{"formula": "tantalum disilicide", "sg": "P6222, no. 180", "case": "freestanding 0.87 nm thick membrane with (0001) surface orientation, made, thickness of 4 atomic planes", "xc": "PBEsol on rescaled r2SCAN geometries", "remark": "this method missed its lab check on elements' work functions", "Φ [eV]": 4.25}
{"formula": "nickel", "sg": "Fm-3m, no. 225", "case": "freestanding 0.52 nm thick membrane with (100) surface orientation, made, thickness of 3 atomic planes", "xc": "RPBE on rescaled PBEsol geometries", "remark": "this method missed its lab check on elements' work functions", "Φ [eV]": 4.67}
{"formula": "an adlayer of AlF on Al-terminated Ni2Al3(10-11)", "case": "1.21 nm² cell", "xc": "rev-vdW-DF2", "work function at an adsorbate density of 0.8 nm⁻² [eV]": 4.71, "Bader net charge per adsorbed species (mean) at 0.8/nm² [e]": -0.16, "work function at an adsorbate density of 8.3 nm⁻² [eV]": 4.55, "Bader net charge per adsorbed species (mean) at 8.3/nm² [e]": -0.11, "work function at an adsorbate density of 10.8 nm⁻² [eV]": 4.38, "Bader net charge per adsorbed species (mean) at 10.8/nm² [e]": -0.07}
{"formula": "elemental tantalum", "sg": "Im-3m, no. 229", "case": "free-standing [100] NW (diameter 2.04 nm), 60 atoms/cell", "xc": "RPBE on rescaled r2SCAN geometries", "remark": "this method missed its lab check on elements' work functions", "Φ [eV]": 3.98}
{"formula": "TiAl", "sg": "P4/mmm", "case": "free-standing 2.95 nm thick (110) film, indices of the four-atom cell, 21 atomic layers, both faces Al-terminated", "xc": "PBEsol on rescaled r2SCAN geometries", "remark": "this method missed its lab check on elements' work functions", "Φ [eV]": 4.18}
{"formula": "an adlayer of Al(CH3) on Al-terminated NiAl(100)", "case": "1.0 nm² cell", "xc": "rev-vdW-DF2", "work function at an adsorbate density of 6.0 nm⁻² [eV]": 4.55, "Bader net charge per adsorbed species (mean) at 6.0/nm² [e]": 0.09, "work function at an adsorbate density of 7.0 nm⁻² [eV]": 4.49, "Bader net charge per adsorbed species (mean) at 7.0/nm² [e]": 0.07, "work function at an adsorbate density of 8.0 nm⁻² [eV]": 4.41, "Bader net charge per adsorbed species (mean) at 8.0/nm² [e]": 0.04}
{"formula": "tungsten monocarbide", "sg": "P-6m2, no. 187", "case": "freestanding 0.71 nm thick membrane with (0001) surface orientation, made, thickness 5 atomic layers, two W-terminated surfaces, plus an ordered top-side N adlayer, areal density 6.8 at./nm²", "xc": "RPBE on rescaled r2SCAN geometries", "remark": "this method missed its lab check on elements' work functions", "mean work function φ (upper and lower surfaces) [eV]": 5.27}
{"formula": "dimolybdenum nitride", "sg": "I41/amd, no. 141", "case": "freestanding 1.12 nm thick membrane with (101) surface orientation, made, 18-atomic-layer slab with two Mo-terminated surfaces, each cleaved 0.94 Å above the underlying mixed Mo–N layer", "xc": "r²SCAN", "remark": "this method missed its lab check on elements' work functions", "Φ [eV]": 3.93}
{"formula": "Ru2Al3", "sg": "I4/mmm", "case": "free-standing 0.63 nm diameter [100] nanowire, 7 atoms per repeat, as Al4Ru3", "xc": "RPBE on rescaled r2SCAN geometries", "remark": "this method missed its lab check on elements' work functions", "Φ [eV]": 3.78}
{"formula": "Co", "sg": "P63/mmc", "case": "free-standing 1.1 nm thick (11-20) film, 9 atomic layers", "xc": "RPBE on rescaled PBEsol geometries", "remark": "this method missed its lab check on elements' work functions", "Φ [eV]": 4.27}
{"formula": "ditantalum silicide", "sg": "I4/mcm, no. 140", "case": "freestanding 0.29 nm thick membrane with (110) surface orientation, made, 3-atomic-layer slab, Ta-terminated on both sides, unrelaxed spacing of 0.75 Å to the subsurface Si layer", "xc": "r²SCAN", "remark": "this method missed its lab check on elements' work functions; the relaxation wasn't fully converged; magnetic here, unlike the bulk, perhaps spuriously", "Φ [eV]": 3.94}
{"formula": "Br-covered Mo(211) at a coverage of 12.4 Br atoms/nm², starting from the clean surface", "case": "lateral cell area of 0.97 nm²", "xc": "r2SCAN+rVV10", "remark": "a rebuilt layer, which a real surface needn't reach; r2SCAN+rVV10's magnetism here may be an artefact; this method missed its lab check on level shifts", "electron work function [eV]": 5.99, "change in surface work function compared with the surface before modification [eV]": 1.79}